{"compound": "phosphorus replacing silicon at site 1 (surrounded by 1 Ti and 4 Si) in atomic plane 2 of sample 7 of an amorphous Ti0.50Si0.50 contact on silicon", "method": "DFT-r2SCAN", "V_doped − V_undoped [Å3]": -2.27, "energy left over after taking out the dopant atom [eV]": 0.00032, "absolute value of the volume change that persists after the dopant is removed [Å3]": 0.11}
{"compound": "a-Mo0.33Si0.67/Si contact sample 3 with interstitial Al in the film (site 2, neighbors: 1 Mo, 5 Si)", "method": "DFT-r2SCAN", "V_doped − V_undoped [Å3]": 0.645, "energy left over after taking out the dopant atom [eV]": 0.00080, "absolute value of the volume change that persists after the dopant is removed [Å3]": 0.11}
{"compound": "P for Si in plane 3 (site 1, with 2 Ge and 2 Si as neighbours) at a contact of amorphous Ti0.50(Si,Ge)0.50 on Si0.5Ge0.5, sample 1", "method": "DFT-r2SCAN", "V_doped − V_undoped [Å3]": -0.224, "energy left over after taking out the dopant atom [eV]": 0.0011, "absolute value of the volume change that persists after the dopant is removed [Å3]": 0.47}
{"compound": "Sn substituting for Ge in plane 1 at the interface of amorphous Ti0.62(Si,Ge)0.38 on Si0.5Ge0.5 (site 3, with 3 Ti, 1 Ge and 2 Si neighbors, sample 3)", "method": "DFT-r2SCAN", "V_doped − V_undoped [Å3]": 5.27, "energy left over after taking out the dopant atom [eV]": 0.00018, "absolute value of the volume change that persists after the dopant is removed [Å3]": 0.077}
{"compound": "S for Si in the film (site 12, with 7 Ti as neighbours) at a contact of amorphous Ti0.50Si0.50 on Si, sample 13", "method": "DFT-r2SCAN", "V_doped − V_undoped [Å3]": 1.26, "energy left over after taking out the dopant atom [eV]": -0.00058, "absolute value of the volume change that persists after the dopant is removed [Å3]": 0.73}
{"compound": "arsenic replacing silicon at site 2 (surrounded by 2 Ti and 2 Si) in atomic plane 1 of sample 10 of an amorphous Ti0.50Si0.50 contact on silicon", "method": "DFT-r2SCAN", "V_doped − V_undoped [Å3]": -1.82, "energy left over after taking out the dopant atom [eV]": 0.00082, "absolute value of the volume change that persists after the dopant is removed [Å3]": 0.0051}
{"compound": "substitutional B on Si site 1 of plane 5, with 4 Si nearest neighbors, in sample 23 of an amorphous Ti0.50Si0.50 contact to Si", "method": "DFT-r2SCAN", "V_doped − V_undoped [Å3]": -11.3, "energy left over after taking out the dopant atom [eV]": 0.00037, "absolute value of the volume change that persists after the dopant is removed [Å3]": 0.18}
{"compound": "C-on-Ge defect in atomic layer 4 (site 3, next to 2 Ge and 2 Si atoms) of the Si0.5Ge0.5/amorphous Ti0.50(Si,Ge)0.50 junction, sample 1", "method": "DFT-r2SCAN", "V_doped − V_undoped [Å3]": -16.5, "energy left over after taking out the dopant atom [eV]": 0.0016, "absolute value of the volume change that persists after the dopant is removed [Å3]": 0.013}
{"compound": "Sn for Si in plane 2 (site 4, with 1 Ti and 4 Si as neighbours) at a contact of amorphous Ti0.50Si0.50 on Si, sample 15", "method": "DFT-r2SCAN", "V_doped − V_undoped [Å3]": 8.93, "energy left over after taking out the dopant atom [eV]": 0.0016, "absolute value of the volume change that persists after the dopant is removed [Å3]": 0.18}
{"compound": "sulfur impurity occupying germanium site 5 in plane 4, surrounded by 1 Ge and 3 Si, at an amorphous Ti0.50(Si,Ge)0.50 contact on Si0.5Ge0.5 (wide sample 3)", "method": "DFT-r2SCAN", "V_doped − V_undoped [Å3]": -10.5, "energy left over after taking out the dopant atom [eV]": 0.00064, "absolute value of the volume change that persists after the dopant is removed [Å3]": 0.16}
{"compound": "Sb_Si at the a-Ti0.33(Si,Ge)0.67/Si0.5Ge0.5 contact (sample 4, plane 3, site 2, neighbours: 1 Ge, 3 Si)", "method": "DFT-r2SCAN", "V_doped − V_undoped [Å3]": 8.69, "energy left over after taking out the dopant atom [eV]": 0.00055, "absolute value of the volume change that persists after the dopant is removed [Å3]": 0.15}
{"compound": "indium dopant replacing silicon at site 2 of plane 1, next to 1 Ti, 2 Ge and 2 Si atoms, at the interface between Si0.5Ge0.5 and amorphous Ti0.33(Si,Ge)0.67 (sample 2)", "method": "DFT-r2SCAN", "V_doped − V_undoped [Å3]": 7.65, "energy left over after taking out the dopant atom [eV]": 0.00073, "absolute value of the volume change that persists after the dopant is removed [Å3]": 0.12}
{"compound": "S for Ge in the film (site 7, with 4 Ti and 1 Ge as neighbours) at a contact of amorphous Ti0.50Ge0.50 on Ge, sample 2", "method": "DFT-r2SCAN", "V_doped − V_undoped [Å3]": -1.46, "energy left over after taking out the dopant atom [eV]": 0.00031, "absolute value of the volume change that persists after the dopant is removed [Å3]": 0.037}
{"compound": "Se for Si in plane 1 (site 3, with 6 Ti and 2 Si as neighbours) at a contact of amorphous Ti0.50Si0.50 on Si, sample 11", "method": "DFT-r2SCAN", "V_doped − V_undoped [Å3]": 3.11, "energy left over after taking out the dopant atom [eV]": 0.00014, "absolute value of the volume change that persists after the dopant is removed [Å3]": 0.074}
{"compound": "Ga for Si in plane 4 (site 2, with 4 Si as neighbours) at a contact of amorphous Co0.50Si0.50 on Si, sample 2", "method": "DFT-r2SCAN", "V_doped − V_undoped [Å3]": -0.253, "energy left over after taking out the dopant atom [eV]": 0.00042, "absolute value of the volume change that persists after the dopant is removed [Å3]": 0.030}
{"compound": "Ga-on-Ge defect in atomic layer 4 (site 4, next to 2 Ge and 2 Si atoms) of the Si0.5Ge0.5/amorphous Ti0.50(Si,Ge)0.50 junction, sample 1", "method": "DFT-r2SCAN", "V_doped − V_undoped [Å3]": -0.975, "energy left over after taking out the dopant atom [eV]": 0.00051, "absolute value of the volume change that persists after the dopant is removed [Å3]": 0.059}
{"compound": "P for Si in plane 4 (site 2, with 4 Si as neighbours) at a contact of amorphous Co0.50Si0.50 on Si, sample 1", "method": "DFT-r2SCAN", "V_doped − V_undoped [Å3]": -1.22, "energy left over after taking out the dopant atom [eV]": 0.00041, "absolute value of the volume change that persists after the dopant is removed [Å3]": 0.27}
{"compound": "In_Si at the a-Ni0.50(Si,Ge)0.50/Si0.5Ge0.5 contact (sample 1, plane 2, site 2, neighbours: 2 Ge, 2 Si)", "method": "DFT-r2SCAN", "V_doped − V_undoped [Å3]": 4.55, "energy left over after taking out the dopant atom [eV]": -0.0014, "absolute value of the volume change that persists after the dopant is removed [Å3]": 0.43}
{"compound": "Ga for Si in plane 1 (site 3, with 4 Ti and 2 Si as neighbours) at a contact of amorphous Ti0.50Si0.50 on Si, sample 6", "method": "DFT-r2SCAN", "V_doped − V_undoped [Å3]": 4.47, "energy left over after taking out the dopant atom [eV]": 0.00050, "absolute value of the volume change that persists after the dopant is removed [Å3]": 0.18}
{"compound": "substitutional As on Si site 1 of plane 4, with 4 Si nearest neighbors, in sample 1 of an amorphous Zr0.50Si0.50 contact to Si", "method": "DFT-r2SCAN", "V_doped − V_undoped [Å3]": 1.81, "energy left over after taking out the dopant atom [eV]": -0.00036, "absolute value of the volume change that persists after the dopant is removed [Å3]": 0.20}
{"compound": "Ga for Si in plane 3 (site 1, with 4 Si as neighbours) at a contact of amorphous Ni0.50Si0.50 on Si, sample 3", "method": "DFT-r2SCAN", "V_doped − V_undoped [Å3]": 0.0696, "energy left over after taking out the dopant atom [eV]": 0.00057, "absolute value of the volume change that persists after the dopant is removed [Å3]": 0.41}
{"compound": "Sb-doped a-Ti0.50Si0.50/Si contact (sample 3, dopant on Si site 4 in the film, coordination 7 Ti + 3 Si)", "method": "DFT-r2SCAN", "V_doped − V_undoped [Å3]": 8.54, "energy left over after taking out the dopant atom [eV]": 0.00060, "absolute value of the volume change that persists after the dopant is removed [Å3]": 0.19}
{"compound": "phosphorus replacing silicon at site 1 (surrounded by 2 Pt and 2 Si) in atomic plane 1 of sample 3 of an amorphous Pt0.50Si0.50 contact on silicon", "method": "DFT-r2SCAN", "V_doped − V_undoped [Å3]": 0.484, "energy left over after taking out the dopant atom [eV]": 0.00084, "absolute value of the volume change that persists after the dopant is removed [Å3]": 0.19}
{"compound": "aluminum replacing silicon at site 4 (surrounded by 1 Ti and 4 Si) in atomic plane 3 of sample 1 of an amorphous Ti0.50Si0.50 contact on silicon", "method": "DFT-r2SCAN", "V_doped − V_undoped [Å3]": 2.62, "energy left over after taking out the dopant atom [eV]": 4e-05, "absolute value of the volume change that persists after the dopant is removed [Å3]": 0.050}
{"compound": "Al_Ge on the film side of the a-Ti0.33(Si,Ge)0.67/Si0.5Ge0.5 contact (sample 4, site 4, neighbors: 2 Ti + 3 Ge + 1 Si)", "method": "DFT-r2SCAN", "V_doped − V_undoped [Å3]": -0.355, "energy left over after taking out the dopant atom [eV]": 0.0014, "absolute value of the volume change that persists after the dopant is removed [Å3]": 0.030}
{"compound": "As for Si in the film (site 6, with 2 Ti, 2 Ge and 1 Si as neighbours) at a contact of amorphous Ti0.50(Si,Ge)0.50 on Si0.5Ge0.5, wide sample 6", "method": "DFT-r2SCAN", "V_doped − V_undoped [Å3]": 3.73, "energy left over after taking out the dopant atom [eV]": 0.0020, "absolute value of the volume change that persists after the dopant is removed [Å3]": 0.30}
{"compound": "substitutional Sb on Si site 1 of plane 2, with 4 Si nearest neighbors, in sample 4 of an amorphous Co0.50Si0.50 contact to Si", "method": "DFT-r2SCAN", "V_doped − V_undoped [Å3]": 7.54, "energy left over after taking out the dopant atom [eV]": -0.022, "absolute value of the volume change that persists after the dopant is removed [Å3]": 0.62}
{"compound": "In for Si in plane 2 (site 3, with 4 Si as neighbours) at a contact of amorphous Ti0.33Si0.67 on Si, sample 4", "method": "DFT-r2SCAN", "V_doped − V_undoped [Å3]": 8.63, "energy left over after taking out the dopant atom [eV]": 0.0016, "absolute value of the volume change that persists after the dopant is removed [Å3]": 0.076}
{"compound": "substitutional As on Si site 1 of plane 3, with 4 Si nearest neighbors, in sample 2 of an amorphous Co0.50Si0.50 contact to Si", "method": "DFT-r2SCAN", "V_doped − V_undoped [Å3]": 1.94, "energy left over after taking out the dopant atom [eV]": 0.00011, "absolute value of the volume change that persists after the dopant is removed [Å3]": 0.31}
{"compound": "substitutional Se on the Si site (site 5, 7 Ti and 1 Ge neighbors) in the amorphous Ti0.50(Si,Ge)0.50 contact film on Si0.5Ge0.5 (sample 21)", "method": "DFT-r2SCAN", "V_doped − V_undoped [Å3]": 8.21, "energy left over after taking out the dopant atom [eV]": 0.00054, "absolute value of the volume change that persists after the dopant is removed [Å3]": 0.053}
{"compound": "B-on-Ge defect in atomic layer 2 (site 3, next to 1 Ge and 3 Si atoms) of the Si0.5Ge0.5/amorphous Ti0.33(Si,Ge)0.67 junction, sample 1", "method": "DFT-r2SCAN", "V_doped − V_undoped [Å3]": -13.0, "energy left over after taking out the dopant atom [eV]": 0.0012, "absolute value of the volume change that persists after the dopant is removed [Å3]": 0.10}
{"compound": "As_Si at the a-Ni0.50(Si,Ge)0.50/Si0.5Ge0.5 contact (sample 4, plane 5, site 2, neighbours: 3 Ge, 1 Si)", "method": "DFT-r2SCAN", "V_doped − V_undoped [Å3]": 3.39, "energy left over after taking out the dopant atom [eV]": 0.00060, "absolute value of the volume change that persists after the dopant is removed [Å3]": 0.039}